compound & space group & system & method & result \\
\hline
CsSbS2 & No. 15 & gap: HSE06, wavelength: 589, thickness: 500 & r2SCAN+rVV10 with independent particles and HSE06's gap & high-frequency dielectric constant ε∞ in the independent-particle approximation 5.01 \\
Cs6TlPb8 & R-3 & - & r2SCAN+rVV10, from the Fermi surface & average Drude plasma frequency 2.17 eV \\
MgIn2 & I4/mmm & - & r²SCAN & formation enthalpy -0.07 eV/atom \\
barium metavanadate & No. 12 & - & HSE & calculated min. direct gap 4.16 eV \\
CaZnGeO4 & No. 82 & - & r2SCAN, of the electrons alone, at long wavelengths & refr. index 1.818; Δn 0.032 \\
zirconium palladium nitride (Zr2PdN) & No. 63 & - & GGA-PBEsol & total magnetic moment per atom 0.00 Bohr magnetons per atom \\
lead thorium selenide (PbThSe) & No. 129 & - & GGA-PBEsol & total magnetic moment per atom 0.00 Bohr magnetons per atom \\
YGaTeO6 & No. 149 & - & HSE & calculated bandgap energy 5.23 eV \\